First-principles data

tetragonal strontium titanate (No. 140), Mg at the Ti position, charge -1, spin 1/2, about C1 symmetry, nucleus: Sr with 12 O at 2.61 to 2.92 Å, 2.61 Å from the atom with the most spin by HSE (remark: this charge is never the stable one; some of the distortion may be the host's own; the isotropic part lacks core polarization) -> ⁸⁷Sr Fermi contact constant a 4.91 MHz, b(⁸⁷Sr) (hyperfine convention A∥ = a + 2b) -0.33 MHz